First-principles data

formula; case; theory; remark; Si 2p3/2 core-electron binding energy (CEBE) from the adsorbate-free substrate's vacuum level on a scale anchored to one measured line [eV]; ΔEB(Si 2p3/2) relative to the substrate line [eV]; initial-state term of ΔEB(Si 2p3/2) relative to the substrate line [eV]; relaxation contribution to the Si 2p3/2 chemical shift with respect to the substrate peak [eV]
bare Si(100), with buckled dimers (p(2×2)); "surface Si atom (bonded to 3 Si, and to Ge of the adsorbate; 0.3 Å below the adsorbate-free surface's top heavy atom) beside reacted GeH4 (split into GeH3 (on Si) and H (on Si)), coverage 0.85 per nm²"; r2SCAN ΔSCF on r2SCAN+rVV10 geometries; "its lab check passed, but had no case like this; other products may be lower"; 104.50; 0.26; 0.19; 0.07
a-SiO2 (4.1 Si-CH3/nm²); "surface Si atom (bonded to 3 O, and to O of the adsorbate; 1.9 Å below the adsorbate-free surface's top heavy atom) beside reacted H2O2 (split into OH (on Si) and CH4O (with CH3 from the slab, with no bond to the surface)), 0.69 nm⁻² coverage"; r2SCAN ΔSCF on r2SCAN+rVV10 geometries; "its lab check passed, but had no case like this; one small patch, and a learned potential made the glass; other products may be lower"; 107.75; -0.34; -0.48; 0.14